Calculations on orthorhombic Ca1 N2 Sn1 (space group Pna2_1) with the study of doping limits (r2SCAN, against HSE06's band edges) yield a n-type doping limit below the conduction-band bottom of -0.59 eV, a p-type doping limit above the valence-band top of 1.17 eV and a lower doping limit of -0.59 eV.

With the study of doping limits (r2SCAN+rVV10, against HSE06's band edges), we obtain for AgCuZrTe<sub>3</sub> (space group C2/m, #12) a n-type doping limit below the conduction-band bottom of 0.20 eV, a p-type doping limit above the valence-band top of -0.17 eV and a higher doping limit of 0.20 eV.

Calculations on LiBaYTe<sub>3</sub> (space group Cmcm, #63) with the study of doping limits (r2SCAN+rVV10, against HSE06's band edges) yield a n-type doping limit below the conduction-band bottom of -0.82 eV, a p-type doping limit above the valence-band top of -0.08 eV and a higher doping limit of -0.08 eV.

With the study of doping limits (r2SCAN+rVV10, against HSE06's band edges), we obtain for Ag4CdGe2S7 (space group Cc) a n-type doping limit below the conduction-band bottom of 0.71 eV and a p-type doping limit above the valence-band top of 0.50 eV.